Calculated properties

bare Pt(111), reaction MoO2Cl* → MoO2* + Cl* (further dissociation; following MoO2Cl2 → MoO2Cl* + Cl*; the grafted Mo is bonded to three Pt of the surface), 1.07 nm² cell | rev-vdW-DF2//r2SCAN+rVV10 (remark: not checked against measurements; its electronic state is in doubt) | ΔE‡ 0.66 eV | reverse activation barrier Ea(rev) 0.11 eV
Si0.5Ge0.5(100)-(2×1):Cl surface with one Cl bonded to each dimer atom, one impact of a neutral 25 eV Ar atom, incident along the normal, aimed at a point 0.1 Å from the highest atom, which is Cl, on a line that passes 0.10 Å from Cl 2.0 Å above the top and 0.75 Å from Ge at the top, slab at 0 K, at the moment of the greatest force on the projectile | RPBE on r2SCAN geometries (remark: not checked against measurements; one trajectory, not a mean) | potential energy referenced to the undisturbed surface and a distant projectile 14.20 eV
β-gallium oxide [No. 12], complex formed by an O interstitial and a Si-on-Ga substitution, charge 0, spin 1/2, on the Ga site with 4 O at a mean 1.84 Å, about C1 symmetry, nucleus: O with 3 Ga at 1.84 to 1.93 Å, 2.18 Å from the atom with the most spin | HSE06 (remark: this charge is never the stable one) | ¹⁷O Fermi contact term -36.4 MHz | ¹⁷O anisotropic hfi parameter (A∥ − a)/2 -19.7 MHz | oxygen-17 quadrupole coupling constant (QCC) 4.87 MHz | η 0.26 | spin density integrated over the atom's Voronoi cell 0.107 electrons | l = 0 projected spin population in the atom's PAW sphere 0.005 electrons
tungsten [No. 229], Y substitutional | r2SCAN | point-defect relaxation volume from a 216-site supercell calculation 7.1 Å3 | shortest defect–W distance 2.82 Å | net atomic charge of the Y defect atom from Bader analysis 1.29 e
zinc cluster (n = 5) on a bare alpha-phase Al2O3(0001) substrate, most stable cluster geometry obtained, surface reaction not included | r2SCAN+rVV10 (remark: this method missed its lab check; the flat form isn't level) | island binding energy per atom with respect to well-separated adatoms (> 0 if bound) 0.60 eV | ΔE for detaching one adatom to infinite separation on the surface 1.11 eV | energy per metal atom referenced to the bulk phase of the metal 0.70 eV | mean adsorption energy per atom relative to free atoms (positive = exothermic) 0.98 eV | energy to split into supported clusters of 3 and 2 atoms 1.38 eV
diamond cubic silicon [No. 227], complex formed by Cl in an interstitial position and a S substitutional, total magnetic moment 0 μB for q = +1 and 1 μB for q = 0 | HISS (remark: it has rearranged away from the named sites; one vibration describes it poorly; such values missed their lab check) | Huang–Rhys factor on the q = +1 potential energy surface, starting from the q = 0 structure 20 | ħω_eff, charge state q = +1, along the +1/0 configuration coordinate 24 meV | ħω_eff, charge state q = 0, along the +1/0 configuration coordinate 13 meV | emission bandwidth at 0 K for hole capture by a center of charge 0 0.05 eV
amorphous Si3N4 surface with 4.3 NH2 nm⁻² and 4.3 NH nm⁻², reaction N-H* + MoCp2H2 → N-MoH2(C5H5)* + CpH (MoCp2H2 = bis(cyclopentadienyl)dihydridomolybdenum) at a full inhibitor layer of acetylacetone (enol) (bound by Hacac + NH2* → C5H7O2* + NH3; 3.4 per nm²), 1.16 nm² periodic slab model | r2SCAN+rVV10 (remark: not checked against measurements; a structure isn't fully relaxed; from a constrained structure, not a true saddle; its edge-sharing tetrahedra may be unusually reactive; one patch of a glass that a learned potential made; the slab has a lower form) | ΔETS (vs. separated reactants) 7.19 eV | ETS − EIS, with the adsorbed state as initial state (IS) 7.87 eV | ΔE‡ shift of the TS level by the inhibitor (inhibited − uninhibited, best site on each) 5.79 eV
one Li atom on freestanding graphene with a single C vacancy surrounded by 3 substitutional N atoms in place of its rim atoms | r2SCAN+rVV10 (remark: this method missed its lab check) | Eb at the lowest-energy site, relative to the free atom (positive = bound) 4.84 eV | relative energy of the permeation transition state (reference: isolated atom) -3.76 eV | most favorable site energy measured from bulk lithium -3.21 eV | energy relative to bulk Li at the transition state for passing through -2.14 eV | energy of the most strongly bound site measured from the adatom state on the pristine sheet -3.45 eV | energy at the through-sheet saddle point with respect to an adatom on the defect-free sheet -2.38 eV
rubidium–lanthanum neutral-atom pair in isolation, classical trajectories on the repulsive branch of the lowest potential curve found, at the stated c.m. energy | scalar-relativistic r2SCAN (remark: not checked against measurements) | diffusion cross section at 100 eV 5.89 Å² | diffusion cross section at 300 eV 3.55 Å² | diffusion cross section at 1000 eV 1.88 Å² | diffusion cross section at 3000 eV 0.997 Å²
amorphous In-Ga oxide (In:Ga = 1:1), O atom (bonded to 3 In at 2.05 to 2.09 Å), defect-free, quenched sample 4 | LAK on r2SCAN geometries (remark: such values missed their lab check; a learned potential made the glass) | C_Q(¹⁷O) 4.04 MHz
Si–C scission (cluster: Si(OSiH3)3-CH3, model for: low-k OSG, etchant: aq. OH⁻), 3 additional explicit H₂O, etchant at 1 mol L⁻¹, associative reaction path | LC-ωPBE-D3(BJ)/SMD//B3LYP-D4 (remark: this method missed its lab check; B3LYP-D4 and ωB97M-V disagree, so the saddle may be misplaced) | activation free energy at 25 °C (largest rise from the reactants or any earlier minimum) 149.8 kJ/mol | per-bond log10 TST rate (rate in s⁻¹) for 1 M etchant at T = 25 °C -13.4
near-interface N vacancy in Si4O5N2/Si(001), 3.0 Å deep in the a-Si4O5N2 layer measured from interface 2, bonded to 3 Si | TASK (remark: one site in one model; shallow levels aren't counted; the defect moves or rebonds away from this site) | equilibrium trap charge state with EF at Ev of Si 1 e | stable charge state at the Si CBM -1 e